orthorhombic Mo$_{2}$PdCu (#25) by r²SCAN => net magnetic moment 0.00 μB per atom
rhombohedral Ir$_{2}$MnGa (#166) by r²SCAN => net magnetic moment 0.00 μB per atom
MoPNSe3 (Amm2) by r2SCAN+rVV10 => net magnetic moment 0.00 μB per atom
orthorhombic Ti$_{2}$V$_{3}$P$_{5}$ (#20) by r2SCAN+rVV10 => net magnetic moment 0.00 μB per atom
TiMo2In (P4/nmm) by r²SCAN (remark: the magnetic order is undecided) => net magnetic moment 0.00 μB per atom
V2NiCu (P42/mmc) by r²SCAN => net magnetic moment 0.00 μB per atom
Pb2F3 (Pca21) by r2SCAN+rVV10 => net magnetic moment 0.00 μB per atom
monoclinic Ta$_{4}$Ge (#3) by r²SCAN => net magnetic moment 0.00 μB per atom
BaSnRuO5 (Pbam) by HSE06 => net magnetic moment 0.00 μB per atom
hexagonal Os$_{2}$Si (#194) by r²SCAN => net magnetic moment 0.00 μB per atom
monoclinic LiMgGaAlPbBi (#6) by r²SCAN => net magnetic moment 0.00 μB per atom
tetragonal Au$_{2}$Se (#129) by r2SCAN+rVV10 => net magnetic moment 0.00 μB per atom
orthorhombic CaY$_{2}$S$_{4}$ (#65) by r2SCAN+rVV10 => net magnetic moment 0.00 μB per atom
orthorhombic Mg$_{3}$TeS$_{2}$ (#36) by r2SCAN+rVV10 => net magnetic moment 0.00 μB per atom
Zn2NCl (Pna21) by HSE06 => net magnetic moment 0.00 μB per atom
tetragonal MnSi$_{2}$Bi (#129) by r2SCAN+rVV10 => net magnetic moment 0.00 μB per atom